| Crystal | Case | Functional | Remark | Result |
|---|---|---|---|---|
| the aqueous cleavage of the Si-N bond of Si(NHSiH3)F2-NHSiH3 (a cluster model of silicon nitride) by water | 3 further explicit waters, in pure water, associative path | LC-ωPBE-D3(BJ)/SMD//B3LYP-D4 | this method missed its lab check; the change with temperature is unreliable; ωB97M-V's Si-N barriers are far below those from measured etch rates | base-10 logarithm of the per-bond Eyring rate (s⁻¹) in neat water at 80 °C 6.0; base-10 logarithm of the per-bond Eyring rate (s⁻¹) in neat water at 160 °C 5.9 |
| amorphous In-Ga-Zn oxide (In:Ga:Zn = 1:4:1) | Ga atom (bonded to 5 O at 1.87 to 2.09 Å), defect-free, quenched sample 2 | LAK on r2SCAN geometries | such values missed their lab check; a learned potential made the glass | ⁷¹Ga C_Q 17.2 MHz |